{"formula": "Pt4Bi3SbSe4", "sg": "Cm", "xc": "LDA", "remark": "doubtful: it includes the strain energy of another functional's geometry", "mixing energy relative to PtSbSe and PtBiSe in the Pmn21 structure [meV atom⁻¹]": -2.272}
{"formula": "Pt2BiSbSe2", "sg": "Pm", "xc": "PET-MAD-S 1.6 (machine-learned potential)", "mixing energy relative to PtSbSe and PtBiSe in the Pmn21 structure [meV atom⁻¹]": 1.344}